Q: What does transition-state theory on rev-vdW-DF2//r²SCAN+rVV10 give for the reaction GeH4(g) → GeH3* + H* (dissociative adsorption) at the two atoms of one dimer (bare Ge and bare Ge) on clean Si0.5Ge0.5(001)-(2×1) at the in-plane lattice constant of Si (−2.0% strain) (surface cell area 2.36 nm²) (remark: r2SCAN+rVV10 missed its lab check on barriers; one random arrangement of the alloy)?
A: The log10 of the rate of crossing the barrier in s⁻¹ (from the gas at 1 Torr, per free site, 400 °C) is -0.4, the log10 of the rate of crossing the barrier in s⁻¹ (from the gas at 1 Torr, per free site, 600 °C) is 0.5, the log10 of the rate of crossing the barrier in s⁻¹ (from the gas at 1 Torr, per free site, 800 °C) is 1.1, the log10 of the rate of crossing the barrier in s⁻¹ (from the gas at 1 Torr, per free site, 1000 °C) is 1.5, the log10 of the rate constant of crossing the barrier in s⁻¹ (from the adsorbed state, 400 °C) is 7.0 and the log10 of the rate constant of crossing the barrier in s⁻¹ (from the adsorbed state, 600 °C) is 8.2.

Task: estimate the r²SCAN+rVV10 result for the reaction O-H* + SiMe2(NMe2)2 → O-SiMe2(NMe2)* + HNMe2 (SiMe2(NMe2)2 = bis(dimethylamino)dimethylsilane) on Cu2O(100) with 5.6 bridging OH per 100 Å² (model for the native oxide on copper) (1.43 nm² surface unit cell).
Answer: H-N distance at the transition state (a bond that the reaction forms) 1.04 Å, Si-O distance at the transition state (a bond that the reaction forms) 2.31 Å, O-H distance at the transition state (a bond that the reaction breaks) 1.78 Å, Si-N distance at the transition state (a bond that the reaction breaks) 1.91 Å, lower bound on the transition state's imaginary frequency 112 cm-1 and zero-point correction to the transition-state energy (relative to the separated reactants) 0.10 eV

Q: What does r²SCAN+rVV10 give for t-Hf0.5Zr0.5O2:Al (P42/nmc) with 12.5% Al on the cation sublattice and 3.12% charge-compensating V_O on the O sublattice (zero pressure, one Hf14Zr14Al4O62 SQS) (remark: the tetragonal cell is distorted, and is tetragonal only on average)?
A: The effective coordination number of Al is 4.3, the mean bond length of Al is 1.828 Å, the effective coordination number of Hf is 6.5, the mean bond length of Hf is 2.124 Å, the effective coordination number of Zr is 6.8 and the mean bond length of Zr is 2.149 Å.

Task: estimate the LAK on r²SCAN geometries result for an H atom (neighbours Zn at 1.78 Å (which has 4 O); nearest O at 2.42 and 2.43 Å) with the most spin in its sphere at interstitial H (charge 0; as H on metal; nearest metals Zn at 1.8 Å, Ga at 2.5 Å, Ga at 2.9 Å, Ga at 3.0 Å and Ga at 3.1 Å) in amorphous InGaZnO_x (In/Ga/Zn molar ratio 1/2/1) (remark: a learned potential made the glass; this form is never the stable one in HSE06).
Answer: net s spin on the atom (in its PAW sphere) 0.294 electrons

Q: What does DD-r²SCAN give for substitutional N on the O site in monoclinic InGaZnO4 (IGZO) in P2/m (cation-ordered cell, minimum-energy defect configuration for every charge state) (remark: not checked against measurements)?
A: The lowest principal value of the elastic dipole (positive if it expands the crystal) (charge -1, Fermi level at the valence band top) is -0.5 eV, the middle principal value of the elastic dipole (positive if it expands the crystal) (charge -1, Fermi level at the valence band top) is 3.0 eV and the highest principal value of the elastic dipole (positive if it expands the crystal) (charge -1, Fermi level at the valence band top) is 3.5 eV.

Q: What does ωB97X-D3(BJ) give for the transition state of the gas-phase oxidative addition RhCl(CO) + CH4 → RhH(CH3)Cl(CO) (triplet path)?
A: The magnitude of the imaginary frequency is 217 cm-1, the total Hirshfeld charge on the first reactant's atoms is 0.06 e and the net spin population on the first reactant's atoms is 1.75.

Task: estimate the PBE0-D3(BJ)/SMD//B3LYP-D4 with no outer waters result for the aqueous equilibrium [Fe(H2O)6]³⁺ + C6H5O7³⁻ ⇌ [Fe(C6H5O7)(H2O)3] + 3 H2O (ligand, in any protonation state: citrate) (remark: the same calculation in ωB97M-V/SMD missed its lab check; the method's mean absolute error on like measurements is 8.8 log units).
Answer: log10 of the binding constant at 25 °C 41.7

Q: What does harmonic transition-state theory on rev-vdW-DF2 give for the reaction Zn(C2H5)(dmap)* → Zn(dmap)* + C2H5* on Cu(111) (dmap: 1-dimethylamino-2-propoxide) (remark: this method missed its lab check on barriers)?
A: The log10 of the forward rate constant in s⁻¹ (200 °C) is 8.0, the log10 of the forward rate constant in s⁻¹ (300 °C) is 8.7, the log10 of the forward rate constant in s⁻¹ (400 °C) is 9.2, the log10 of the backward rate constant in s⁻¹ (300 °C, per site at unit coverages) is 9.0 and the log10 of the reaction probability per collision from the gas (300 °C) is 0.0.

Q: What does r²SCAN+rVV10 give for the reaction Al-O + HBr → Al-Br + H-O of one molecule with one Al-O bond in vitreous Al2O3 (single representative site, r(Al–O) = 1.91 Å, 5 O on the attacked Al, 4 Al on the leaving O, angles to the bond 91°/92°/156°) (remark: a learned potential made the glass; other bonds change too; the molecule falls apart with no barrier; the attacked bond doesn't fully break)?
A: The zero-point correction to the reaction energy (from the free gas and the empty glass) is 0.16 eV.

Q: What does LAK on r²SCAN geometries give for a Ga atom (neighbours O at 1.81, 1.84, 1.86 and 1.87 Å; nearest metal Ga at 3.11 Å; 4.71 Å from the defect) at an O vacancy holding one H (charge 0; as H on metal; the missing O was bonded to 2 Ga and 1 Zn; nearest metals Ga at 1.6 Å, Ga at 1.9 Å, Zn at 2.2 Å, Ga at 3.2 Å and Ga at 3.3 Å) in amorphous InGaZnO_x (In/Ga/Zn molar ratio 1/3/2) (remark: a learned potential made the glass; this form is never the stable one in HSE06)?
A: The net s spin on the atom (in its PAW sphere) is 0.002 electrons, the net p spin on the atom (in its PAW sphere) is 0.002 electrons and the net d spin on the atom (in its PAW sphere) is 0.001 electrons.

Task: estimate the HSE06 result for an O vacancy near the interface of SiO2 on Si0.75Ge0.25(110) strained to Si (0.6 Å into the amorphous SiO2 from interface 2, at a site bonded to 2 Si) (remark: one site in one model; one charge is only metastable; not converged with the cell's size; this method missed its lab check).
Answer: transition level above valence band of amorphous SiO2 (+2/0) 2.36 eV and transition level below conduction band of amorphous SiO2 (+2/0) 5.11 eV

Task: estimate the PBE0-D3(BJ)//ωB97X-D3(BJ) result for the gas-phase reaction Al(CH3)3 + Si(OH)2(OSiH3)2 → Al(OSi(OH)(OSiH3)2)(CH3)2 + CH4 (second reactant: a molecular model of a geminal silanol; surface modeled: silica) (remark: not checked against measurements; the new group bends back onto the metal, which a surface may not allow).
Answer: reaction enthalpy at 298 K -176.7 kJ/mol

Task: estimate the r²SCAN result for Zn impurity at the (11-24) symmetric tilt boundary with [1-100] tilt axis in hexagonal close-packed Ru (solute swapped for a Ru atom 1.2 Å from the plane of the boundary, one per 0.65 nm² of boundary area) (remark: this method missed its lab check).
Answer: segregation energy from a substitutional site in bulk Ru (negative if bound) -0.53 eV

Task: estimate the r²SCAN+rVV10 result for the reaction Cu(acac)2 → Cu(acac)* + acac* (dissociative adsorption) on unpassivated Mo(110) surface (surface cell area 1.12 nm²).
Answer: zero-point correction to the reaction energy (from the separated reactants to the product) -0.10 eV

Q: What does harmonic transition-state theory on r²SCAN+rVV10//rev-vdW-DF2 give for the dissociation step *WO(OH) → *WO + *OH on the (110) facet of W (remark: the same calculation in rev-vdW-DF2 missed its lab check on barriers)?
A: The log10 of the forward rate constant in s⁻¹ (200 °C) is 0.2, the log10 of the forward rate constant in s⁻¹ (300 °C) is 2.4, the log10 of the forward rate constant in s⁻¹ (400 °C) is 3.9 and the log10 of the backward rate constant in s⁻¹ (300 °C, per site at unit coverages) is 9.1.

Task: estimate the ωB97M-V//ωB97X-D3(BJ) result for the gas-phase dissociative ionization e⁻ + ZrCpF → ZrF⁺ + Cp + 2 e⁻ (remark: not checked against measurements).
Answer: thermochemical threshold energy at 0 K 11.32 eV

Task: estimate the optB88-vdW//r²SCAN+rVV10 result for the reaction O-H* + Hf(NO3)4 → O-Hf(NO3)3* + HNO3 at a full inhibitor layer of acetic acid (bound by AcOH + OH* → C2H3O2* + H2O; 3.4 per nm²), less one molecule per cell, on amorphous SiO2 surface bearing 4.1 OH groups per nm² (1.45 nm² surface unit cell) (remark: not checked against measurements; one patch of a glass that a learned potential made; the slab has a lower form).
Answer: transition-state energy (relative to the separated reactants) -0.79 eV, activation barrier (from the adsorbed state) 0.71 eV, shift of the transition-state energy by the inhibitor (inhibited less uninhibited surface, each at its best site) -0.27 eV, reaction energy (from the separated reactants to the adsorbed products) -0.83 eV and reaction energy (from the separated reactants to the separated products) -0.29 eV

Task: estimate the r²SCAN+rVV10 result for Pca21-phase HfO2 in which Zr fills adjacent cation planes normal to a in turn, on 75% of the cation sites (fully relaxed (zero stress), Zr24Hf8O64 supercell, single ferroelectric domain, Voigt axes 1 ∥ long lattice vector and 3 ∥ P counted from fluorite) (remark: not checked against measurements).
Answer: piezoelectric constant d33 -2.5 pm/V, piezoelectric constant d31 -2.4 pm/V, piezoelectric constant d32 -2.8 pm/V, piezoelectric constant d15 -2.7 pm/V, piezoelectric constant d24 7.7 pm/V and piezoelectric constant d33,f of a clamped film (along c) -4.18 pm/V

Q: What does LAK on r²SCAN geometries give for an O atom (bonded to 1 In, 1 Ga and 1 Zn; 3.31 Å from the defect) at an O vacancy (charge +2; the missing O was bonded to 1 In, 1 Ga and 2 Zn; nearest metals Zn at 2.3 Å, Zn at 2.3 Å, Ga at 2.9 Å, Ga at 3.2 Å and In at 3.7 Å) in amorphous InGaZnO_x (In/Ga/Zn molar ratio 4/2/3) (remark: such values missed their lab check; a learned potential made the glass; includes a lasting rearrangement of the glass)?
A: The quadrupole coupling C_Q of ¹⁷O is 5.20 MHz.

Task: estimate the r²SCAN result for the boundary in a bicrystal of WC-type TaN twinned on (10-15) (remark: not checked against measurements).
Answer: grain boundary energy 2.549 J/m² and excess volume per area 0.28 Å

Task: estimate the harmonic transition-state theory on RPBE//rev-vdW-DF2 result for the reaction I2* → 2 I* on Co(0001) (remark: no saddle, as the path falls straight to the products; a reactant or product has no intact minimum).
Answer: log10 of the backward rate constant in s⁻¹ (300 °C, per site at unit coverages) -7.2

Q: What does r²SCAN+rVV10 with PBEsol's Born charges and ε∞ give for perovskite SrHfO3 with 1 Ga substituting for Hf and 1 H interstitial per 8 formula units (lowest-energy config. found, stress = 0, SG P1, pseudocubic a ≤ b ≤ c, single domain, 0 K, const. strain) (remark: this method missed its lab check)?
A: The lowest principal static permittivity is 23.0, the middle principal static permittivity is 25.4 and the highest principal static permittivity is 31.5.

Q: What does HSE06 on r²SCAN geometries give for trigonal La2O3 (lanthana) in P-3m1 (A-type structure, in shear on (0001) along [-12-10], other stresses relaxed) (remark: the same calculation in r2SCAN missed its lab check; another distortion may set in much earlier; the structure may change to another form before the highest stress; the functionals may not fail in the same way; the indices depend on the axes' setting, which may be turned 180° about c from the usual one)?
A: The ideal shear strength (estimated at r2SCAN's peak strain) is 5.70 GPa.

Task: estimate the r²SCAN+rVV10//rev-vdW-DF2 result for Ru(acac)2(CO)2 adsorbed on Ru/Si-terminated CsCl-type RuSi(110) (acac: acetylacetonate) (remark: the same calculation in rev-vdW-DF2 missed its lab check on binding energies).
Answer: harmonic free energy of adsorption at 10 Pa (200 °C) 0.45 eV, harmonic free energy of adsorption at 10 Pa (300 °C) 0.80 eV and harmonic free energy of adsorption at 10 Pa (400 °C) 1.14 eV

Q: What does HSE06 give for an O vacancy with added H near the interface of amorphous HfO2 on amorphous SiO2 (0.3 Å into the amorphous HfO2 from interface 1) (remark: one site in one model; its depth differs with its charge; this method missed its lab check)?
A: The transition level above valence band of amorphous HfO2 (+1/-1) is 3.93 eV.

Task: estimate the RPA+rSE@PBEsol//r²SCAN+rVV10 result for SiMe3Cl adsorbed on amorphous HfO2 with 6.7 OH per nm² (undissociated, 0.84 molecules/nm²) (remark: not checked against measurements; one small patch, and a learned potential made the glass).
Answer: adsorption energy (negative if bound) -0.83 eV

Task: estimate the r²SCAN with HSE06 band edges result for interstitial Ta in anatase titanium dioxide in I41/amd (under the most favourable growth conditions for the dopant, Δμ_Ta = -1.01 eV relative to the elemental phase) (remark: a lower state may be missing; an unsure finite-size correction; not checked against measurements).
Answer: formation energy with Fermi level at valence band top (charge +5) -15.20 eV and formation energy with Fermi level in mid gap -6.12 eV

Q: What does PBEsol (partly with r²SCAN force constants) + T-matrix and Boltzmann transport give for a substitutional Y impurity in germanium-I (off-centre Y configuration, q = -1, n_def = 1 × 10^20 cm^-3, phonon–electron scattering omitted) (remark: the same calculation in r2SCAN missed its lab check on dopants that give free carriers; from a small supercell, whose images affect the defect strongly; the host's gap nearly or wholly closes in this functional; rough, as an atom is too loosely held to be harmonic; rough, as it relaxed to another structure than r2SCAN's; that move may be an artifact of one k-point; rough, as its distortion may be an artifact of one k-point)?
A: The mean phonon-defect scattering rate (0.5 THz) is 0.69 ns⁻¹, the mean phonon-defect scattering rate (1 THz) is 49 ns⁻¹, the mean phonon-defect scattering rate (1.5 THz) is 100 ns⁻¹, the mean phonon-defect scattering rate (2 THz) is 110 ns⁻¹, the mean phonon-defect scattering rate (3 THz) is 110 ns⁻¹ and the mean phonon-defect scattering rate (4 THz) is 130 ns⁻¹.

Q: What does RPBE on rescaled r²SCAN geometries give for a self-supporting film (orientation (111), thickness 0.31 nm) of cubic CoSi2 (cobalt disilicide) in Fm-3m (3-atomic-layer slab, Si-terminated on both sides, unrelaxed spacing of 0.77 Å to the subsurface Co layer)?
A: The density of states at the Fermi level is 0.434 states/(eV atom).

Task: estimate the r²SCAN with HSE06 band edges result for Te on C's site in C in Fd-3m (remark: an unsure finite-size correction; the host's gap may be too narrow).
Answer: transition level above valence band (+2/+1) 3.11 eV and transition level below conduction band (+2/+1) 2.19 eV

Q: What does r²SCAN+rVV10 give for a shorted capacitor of wurtzite GaN (0001) between B-ended ZrB2(0001) electrodes (8 cation planes thick, AlB2-type ZrB2 strained to fit the film, abrupt single-domain model) (remark: not checked against measurements; sensitive to the k-mesh; a band edge is near the Fermi level in r2SCAN+rVV10, so carriers may spill into the film)?
A: The electric displacement field in the film's middle is 140.6 μC/cm².

Q: What does r²SCAN+rVV10 give for the reaction MoO2Cl2 → MoO2Cl* + Cl* on pristine TiN(100) (1.16 nm² surface unit cell)?
A: The Mo-Cl distance at the transition state (a bond that the reaction breaks) is 4.00 Å, the lower bound on the transition state's imaginary frequency is 69 cm-1 and the zero-point correction to the transition-state energy (relative to the separated reactants) is 0.02 eV.